Simulation summary

## cristobalite-like GeSe₂ [I4̄2d], Wᵢ
r2SCAN+rVV10 results
W–Se nearest-neighbour bond length for charge +3: 2.55 Å
W–Se nearest-neighbour bond length for charge +2: 2.56 Å
W–Se nearest-neighbour bond length for charge +1: 2.47 Å
W–Se nearest-neighbour bond length for charge 0: 2.48 Å
W–Se nearest-neighbour bond length for charge -1: 2.30 Å
W–Se nearest-neighbour bond length for charge -2: 2.23 Å